diamond cubic Si [Fd-3m], C on Si's site next to a vacancy of Si, charge -2, atom: Si with 1 C at 1.86 Å and 3 Si at 2.37 to 2.41 Å, 1.9 Å from the defect
functional: HSE06 ΔSCF on r²SCAN geometries
remark: such values missed their lab check; the ground state's spin is unsure; one k-point can split like atoms by about 0.3 eV; the frozen core may make Si's shifts 10 to 20% too large
Si 2p core-electron binding energy shift (ΔCEBE) relative to the pristine lattice: -0.29 eV